Computed values

Q: What does r²SCAN give for monoclinic ZrMnGeN₃ [#5]?
A: The theoretical density is 5.94 g/cm³, the decomposition energy (negative if stable) is 82 meV atom⁻¹, the cohesive energy of the solid is 5.40 eV atom⁻¹ and the DOS at the Fermi level is 0.15 per eV per atom.

Task: estimate the r²SCAN result for monoclinic Fe₃Sc₂Si₃ [#11].
Answer: theoretical density 4.82 g/cm³, decomposition energy (negative if stable) 120 meV atom⁻¹, cohesive energy of the solid 4.97 eV atom⁻¹ and DOS at the Fermi level 0.53 per eV per atom

Q: What does r2SCAN+U give for orthorhombic NbGaCoO₆ [#30]?
A: The theoretical density is 5.82 g/cm³ and the DOS at the Fermi level is 0.088 per eV per atom.

Task: estimate the r²SCAN result for triclinic TiGaBa₃N₄ [#2].
Answer: theoretical density 5.79 g/cm³, decomposition energy (negative if stable) 104 meV atom⁻¹ and cohesive energy of the solid 4.62 eV atom⁻¹

Task: estimate the r²SCAN result for orthorhombic HfCo₂Ge [#62].
Answer: theoretical density 10.88 g/cm³, decomposition energy (negative if stable) 141 meV atom⁻¹, cohesive energy of the solid 5.26 eV atom⁻¹ and DOS at the Fermi level 0.34 per eV per atom

Task: estimate the r2SCAN+U result for monoclinic TcTi₂Sr₃O₉ [#12].
Answer: theoretical density 5.49 g/cm³ and decomposition energy (negative if stable) 3 meV atom⁻¹

Task: estimate the r²SCAN result for monoclinic InMg₃N₃ [#10].
Answer: theoretical density 4.06 g/cm³, decomposition energy (negative if stable) 48 meV atom⁻¹ and cohesive energy of the solid 3.77 eV atom⁻¹

Task: estimate the r²SCAN result for tetragonal Mn₂Li [#139].
Answer: theoretical density 4.28 g/cm³, decomposition energy (negative if stable) 103 meV atom⁻¹, cohesive energy of the solid 2.58 eV atom⁻¹ and DOS at the Fermi level 0.27 per eV per atom

Q: What does r²SCAN give for trigonal Sn₃Si₃Bi [#147]?
A: The theoretical density is 5.28 g/cm³, the decomposition energy (negative if stable) is 105 meV atom⁻¹, the cohesive energy of the solid is 3.62 eV atom⁻¹ and the DOS at the Fermi level is 0.02 per eV per atom.

Q: What does r2SCAN+rVV10 give for Ge3As6S [P4/mmm]?
A: The theoretical density is 5.73 g/cm³, the decomposition energy (negative if stable) is 256 meV atom⁻¹, the cohesive energy of the solid is 3.22 eV atom⁻¹ and the DOS at the Fermi level is 0.40 per eV per atom.

Task: estimate the r²SCAN result for tetragonal AgNaXeO₂ [#141].
Answer: theoretical density 3.85 g/cm³, decomposition energy (negative if stable) 129 meV atom⁻¹ and cohesive energy of the solid 2.46 eV atom⁻¹

Q: What does r2SCAN+rVV10 give for monoclinic SnCuO₃ [#4]?
A: The theoretical density is 6.83 g/cm³, the decomposition energy (negative if stable) is 29 meV atom⁻¹, the cohesive energy of the solid is 4.69 eV atom⁻¹ and the DOS at the Fermi level is 0.00 per eV per atom.